harmonic transition-state theory on rev-vdW-DF2 run on bond-breaking step N2H4* → NH2NH* + hydrogen adatom on molybdenum (321) with a preadsorbed C6H6 density of 1.2 nm⁻², simulation cell of 1.67 nm² in the surface plane (remark: this method missed its lab check on clean surfaces' barriers; any barrier to entering the layer is left out) finished: log10 of the reaction probability per collision from the gas (300 °C, if the layer doesn't block it) = 0.0